DFT results

When a 2D form of Mo$_4$STe$_7$ is calculated with rVV10 (remark: doubtful), the work function is 4.58 eV.
We ran GGA-PBE on a 2D form of ZrPbPBr (+1.6% equibiaxial in-plane strain) and found that its work function is 4.17 eV.
We ran GGA-PBE on a sheet of HfSnTe8Zr2 (biaxially strained in plane by +1.6%) and found that its work function is 5.32 eV.
When a 2D form of ZrSnTe$_4$ (uniaxial strain ε$_{xx}$ = +0.8%, x ∥ shortest lattice vector) is calculated with DFT-LDA, the work function is 5.41 eV.
We ran GGA-PBEsol on a 2D form of Ga$_2$Se$_2$Te (using the Sb$_2$Se$_2$Te cell parameters) (remark: doubtful) and found that its work function is 5.46 eV.
When a 2D form of C (uniaxial strain ε$_{yy}$ = +1%, y in-plane and ⊥ shortest lattice vector) is calculated with HSE06 hybrid DFT (remark: doubtful), the work function is 4.31 eV.
We ran GGA-PBEsol on a 2D form of FeI$_2$ and found that its work function is 4.83 eV.
We ran HSEsol on a 2D form of Mn$_2$SeTe (remark: doubtful: this k-mesh is coarse for a metal) and found that its work function is 4.81 eV.
When a 2D form of WS$_2$ (uniaxial strain ε$_{xx}$ = +3%, x ∥ shortest lattice vector) is calculated with DFT-LDA, the work function is 5.93 eV.
We ran GGA-PBEsol on a 2D form of GeZrBi$_2$Br$_2$ and found that its work function is 4.27 eV.
We ran GGA-PBEsol on a 2D form of V$_3$Se$_4$S$_2$ and found that its work function is 5.13 eV.
When a sheet of NiSBr is calculated with PW91, the work function is 5.54 eV.